Simulation summary

Crystal; Space group; System; Method; Remark; A_iso(²⁹Si) [MHz]; Anisotropic ²⁹Si hyperfine constant b (A∥ = a + 2b) [MHz]
α-quartz SiO2; P3221; vacancy of O, charge +1, spin 1/2, about C1 symmetry, nucleus: Si with 4 O at 1.58 to 1.82 Å, part of the defect, 4.45 Å from the atom with the most spin; HSE06; "this charge is never the stable one; the isotropic part lacks core polarization"; 0.11; -0.27
β-Si₃N₄; No. 176; Sb_Si, charge 0, spin 1/2, about Cs symmetry, nucleus: Si with 4 N at 1.67 to 1.74 Å, 3.07 Å from the atom with the most spin, mean of 2 alike; HSE06; "this charge is never the stable one; the isotropic part lacks core polarization"; -6.34; -2.50
Si; -; Fe_Si, charge 0, spin 2, about Cs symmetry, nucleus: Si with 3 Si at 2.34 to 2.36 Å and 1 Fe at 2.44 Å, 2.44 Å from the atom with the most spin; HSE06; "rough, as it's sensitive to the k-mesh; the isotropic part lacks core polarization"; 11.9; 3.96
zinc-blende SiGe; F-43m; vacancy of Ge, an ordered alloy, charge -2, spin 1, about D2d symmetry, nucleus: Si with 4 Ge at 2.40 to 2.44 Å, 4.24 Å from the atom with the most spin, mean of 4 alike; HSE06; "a lower, rearranged state exists; the state is in doubt; the isotropic part lacks core polarization"; -16.4; -2.40
4H-SiC; -; Cr_Si, 4H polytype, charge -1, spin 3/2, on the quasi-cubic site of Si, about Cs symmetry, nucleus: Si with 4 C at 1.86 to 1.90 Å, 3.05 Å from the atom with the most spin, mean of 2 alike; PBEsol on HSE06 geometries; the isotropic part lacks core polarization; -11.1; -0.79
Si2N2O; Cmc21; C on N's site next to a vacancy of N, charge +3, spin 1/2, about C1 symmetry, nucleus: Si with 1 O at 1.56 Å, 1 N at 1.64 Å and 1 C at 1.75 Å, 1.75 Å from the atom with the most spin; HSE06; the isotropic part lacks core polarization; 55.6; -2.45
hafnon (HfSiO₄); -; V_Si, charge +1, spin 3/2, about Cs symmetry, nucleus: Si with 4 O at 1.63 Å, 3.69 Å from the atom with the most spin; PBEsol on HSE06 geometries; "this charge is never the stable one; a lower, rearranged state exists; the state is in doubt; the ground state is unsure; the isotropic part lacks core polarization"; -8.60; -1.13